| compound | space group | case | measured | method | energy of formation [eV per atom] |
|---|---|---|---|---|---|
| 2H-SiC | P63mc | - | SiC (phase not stated): formation enthalpy -65.3 kJ/mol, or -0.338 eV/atom (298 K, marked uncertain) | r2SCAN+rVV10 | -0.32 |
| CuInSe2 | C2/m | - | CuInSe2 (I-42d): formation enthalpy -200 kJ/mol | r2SCAN+rVV10 | -0.46 |
| triclinic W8TaSb15O48 | P1 | - | - | r2SCANh | -1.83 |
| monoclinic V11IrMg6O36 | Cm | spin-restricted | - | r2SCAN | -2.52 |
| Ca4V2O9 | P-1 | - | - | r2SCAN+U | -3.01 |
| tetragonal Sn7Zn4Mg4As16 | P-4 | - | - | r2SCAN+rVV10 | -0.20 |
| Na20Ag4Ge7TeSe28 | P1 | - | - | HSEsol | -0.81 |
| ReGaSi | P4/nmm | - | - | r2SCAN | -0.33 |
| cubic Al3Na4Ge20 | Pm-3n | - | - | r2SCAN+rVV10 | -0.08 |
| hexagonal AlNb2Sc2C2Cl | P-6m2 | - | - | r2SCAN | -0.98 |
| ScAl2SiSe4 | P-3m1 | - | - | HSE06 | -1.11 |
| B2 GaCo | - | - | formation enthalpy -71 kJ/mol (B2) | r2SCAN | -0.19 |